hexagonal Y3IrPd2Sn3 (P-62m) was studied in DFT (r2SCAN), where its electrons per atom (filled shells, Y 4d) equals 2.0, its band centre from the Fermi level (filled shells, Y 4d) equals -2.33 eV, its electrons per atom (filled shells, Ir 5d) equals 8.1, its band centre from the Fermi level (filled shells, Ir 5d) equals -2.63 eV, its electrons per atom (filled shells, Pd 4d) equals 9.3 and its band centre from the Fermi level (filled shells, Pd 4d) equals -3.37 eV.

monoclinic Ta4V2Ge3C3 (C2/c) was studied in DFT (r2SCAN), where its electrons per atom (filled shells, Ge 4p) equals 2.9, its band centre from the Fermi level (filled shells, Ge 4p) equals -3.72 eV, its electrons per atom (filled shells, C 2p) equals 3.3 and its band centre from the Fermi level (filled shells, C 2p) equals -5.03 eV.

Within DFT (r2SCAN), monoclinic Bi2TeO5 (P21/c) is found to have an electrons per atom (filled shells, Te 5p) of 1.9, a band centre from the valence band top (filled shells, Te 5p) of -4.59 eV, an electrons per atom (filled shells, O 2p) of 5.0 and a band centre from the valence band top (filled shells, O 2p) of -2.87 eV.

Within DFT (r2SCAN), orthorhombic BiCuO2 (Immm) is found to have an electrons per atom (filled shells, Bi 6s) of 1.8, a band centre from the valence band top (filled shells, Bi 6s) of -9.34 eV, an electrons per atom (filled shells, Bi 6p) of 1.4, a band centre from the valence band top (filled shells, Bi 6p) of -4.63 eV, an electrons per atom (filled shells, Cu 3d) of 9.6 and a band centre from the valence band top (filled shells, Cu 3d) of -1.74 eV.

Within r2SCAN+rVV10, hexagonal Y6MnBi2 (P-62m) is found to have an electrons per atom (filled shells, Y 4d) of 2.1, a band centre from the Fermi level (filled shells, Y 4d) of -1.69 eV, an electrons per atom (filled shells, Mn 3d) of 5.5, a band centre from the Fermi level (filled shells, Mn 3d) of -3.20 eV, an electrons per atom (filled shells, Bi 6s) of 1.6 and a band centre from the Fermi level (filled shells, Bi 6s) of -11.56 eV.

triclinic BeInVF6 (P1) was studied in r2SCAN+U+rVV10, where its electrons per atom (filled shells, In 5s) equals 1.8, its band centre from the valence band top (filled shells, In 5s) equals -1.04 eV, its electrons per atom (filled shells, In 5p) equals 0.4, its band centre from the valence band top (filled shells, In 5p) equals -4.16 eV, its electrons per atom (filled shells, V 3d) equals 2.9 and its band centre from the valence band top (filled shells, V 3d) equals -2.37 eV.

orthorhombic V12MoGe3 (Pmmm) was studied in DFT (r2SCAN), where its electrons per atom (filled shells, V 3d) equals 4.0, its band centre from the Fermi level (filled shells, V 3d) equals -1.56 eV, its electrons per atom (filled shells, Mo 4d) equals 5.4, its band centre from the Fermi level (filled shells, Mo 4d) equals -2.40 eV, its electrons per atom (filled shells, Ge 4s) equals 1.3 and its band centre from the Fermi level (filled shells, Ge 4s) equals -9.67 eV.

Within DFT (r2SCAN), hexagonal YZrRh (P-62m) is found to have an electrons per atom (filled shells, Y 4d) of 2.0, a band centre from the Fermi level (filled shells, Y 4d) of -1.88 eV, an electrons per atom (filled shells, Zr 4d) of 3.0, a band centre from the Fermi level (filled shells, Zr 4d) of -1.90 eV, an electrons per atom (filled shells, Rh 4d) of 8.3 and a band centre from the Fermi level (filled shells, Rh 4d) of -2.81 eV.